Computed values

compound & symmetry & case & functional & remark & result \\
\hline
tetragonal SrTiO3(001) with SrO termination, initially bare, after exchange of 0.8 O/nm², each for 2 Cl & - & 1.21 nm² slab cell & RPBE//r2SCAN+rVV10 & - & shift of the vacuum level from the unmodified surface, relative to the potential deep in the slab 1.56 eV \\
hexagonal lanthanum(III) oxide & - & chromium-for-lanthanum substitution, total spin moment of 1 μB in the +4 charge state and 0 μB in the +3 charge state & r2SCAN meta-GGA & one charge would lose its carrier to a band; such energies were too low in their lab check & classical (Franck-Condon) emission energy for radiative electron capture at charge +4 3.77 eV \\
4H-carborundum & - & arsenic-for-silicon substitution next to a boron-for-carbon substitution, on the quasi-cubic site of C and the quasi-cubic site of Si, net spin 1 μB at charge +1 and 0 μB at charge 0 & HISS & such values missed their lab check & free-to-bound emission linewidth at 0 K (electron capture in charge state +1) 0.47 eV \\
Ru(0001), with a quarter layer of O in hcp hollows (2×2) & - & gain peak (mostly the C-H stretch of CH3 bonded to N; the 3rd highest in wavenumber of 3 such) in the infrared difference spectrum (after less before, reacting groups only, field normal to the surface, 20 cm-1 line width) of the step Hf(NMe2)4 → Hf(NMe2)3* + NMe2*, 1.0 nm² per periodic cell & r2SCAN+rVV10 & such values missed their lab check in r2SCAN+rVV10; the product may have lower forms & harmonic wavenumber 2715 1/cm \\
clean Ge(100)-p(2×2) (buckled dimers) + 1.6 HF/nm² & - & recoil ejection of GeF from the surface, GeF group with 3 Ge–Ge bonds to the solid and its Ge at 1.68 Å below the outermost atom, launched as a whole along the outward normal, 1.28 nm² surface cell, T = 0 K & r2SCAN molecular dynamics & not checked against measurements & estimated residual outward kinetic energy of GeF after escape, for a recoil energy of 6.676 eV 0.35 eV; estimated residual outward kinetic energy of GeF after escape, for a recoil energy of 7.231 eV 0.97 eV \\
amorphous indium-zinc oxide (1:2 In:Zn) & - & O atom (bonded to 2 In and 2 Zn at 1.94 to 2.20 Å), defect-free quenched configuration #3 & LAK on r2SCAN geometries & such values missed their lab check; a learned potential made the glass & oxygen-17 quadrupolar coupling C_Q -1.51 MHz \\
amorphous HfO2 with 6.7 OH per nm² & - & O atom (in C9H21O3Ti; bonded to C and Ti; accepting an H bond from O; one of 2 alike) of the adsorbed product of the step O-H* + Ti(OiPr)4 → O-Ti(OiPr)3* + iPrOH, coverage 0.84 per nm² & HSE06 ΔSCF on r2SCAN+rVV10 geometries & its lab check passed, but had no case like this; one small patch, and a learned potential made the glass; the product may have lower forms & O 1s core ionization energy (relative to the vacuum level of the surface with no adsorbate, calibrated using one experimental peak) 535.32 eV; binding energy offset of the oxygen 1s photoemission peak from the substrate's own peak 0.97 eV \\
a-SiO2 surface, OH coverage 4.1 nm⁻² & - & etch step (*O)2Si(OH)2 + HF(g) + H2O(g) → (*O)SiF(OH)2 + *OH + H2O(g) (HF breaking the Si-O back bond, with H2O as the proton's relay), four-coordinate silicon site, initial bond distances to oxygen 1.60, 1.63, 1.64 and 1.64 Å, 1.45 nm² cell & transition-state theory on ωB97M-V//r2SCAN+rVV10 with a CCSD(T) cluster correction & r2SCAN+rVV10 missed its lab check on barriers; one patch of a glass that a learned potential made; one site of one small amorphous model; the surface is metastable, as it has a lower form & common logarithm of the elementary-step rate constant in s⁻¹ at 25 °C, referenced to the adsorbed state -4.7; common logarithm of the elementary-step rate constant in s⁻¹ at 250 °C, referenced to the adsorbed state 2.2; common logarithm of the elementary-step rate constant in s⁻¹ at 600 °C, referenced to the adsorbed state 5.8 \\
lone Zn adatom at a square-microfaceted A step on Ir(111) & - & - & RPBE & the same calculation in r2SCAN+rVV10 missed its lab check on barriers & hop barrier on the terrace at the top of the step 0.098 eV; E_d for hopping along the lower side of the step edge 0.530 eV; step-down diffusion barrier via the hopping mechanism, relative to the upper-edge site 0.020 eV; Ehrlich–Schwöbel barrier via hopping (saddle-point energy at the step minus that on the terrace) -0.116 eV \\
the reaction CH3CH2CH2CH2* → CH3CH2CH2CH* + H* on Co/Si-terminated CoSi2(110) & - & - & harmonic transition-state theory on r2SCAN+rVV10//rev-vdW-DF2 & the same calculation in rev-vdW-DF2 missed its lab check on barriers; the barrier may be too low, as DFT didn't follow the whole path & log10 of the forward rate constant in s⁻¹ at 200 °C 8.2; log10 of the forward rate constant in s⁻¹ at 300 °C 9.0; log10 of the forward rate constant in s⁻¹ at 400 °C 9.6; base-10 logarithm of the per-site reverse rate constant in s⁻¹ at 300 °C and unit coverages 7.2 \\
m-zirconium oxide & - & iridium-for-zirconium substitution, charge +2, spin 3/2, about C1 symmetry, nucleus: Zr with 7 O at 2.03 to 2.42 Å, 3.4 Å from the atom with the most spin & DD-PBE0 on HSE06 geometries & hardly checked against measurements for such a metal; the isotropic part lacks core polarization & ⁹¹Zr anisotropic hyperfine coupling constant b (A∥ = a + 2b) -0.78 MHz \\
beta-Si3N4 & P63/m & Os on Si's site, charge +1, spin 1/2, about Cs symmetry, nucleus: Si with 4 N at 1.73 Å, 5.36 Å from the atom with the most spin, mean of 2 alike & DD-PBE0 on HSE06 geometries & the isotropic part lacks core polarization & isotropic HFCC of ²⁹Si -2.49 MHz; b(²⁹Si) (A∥ = a + 2b) -0.35 MHz \\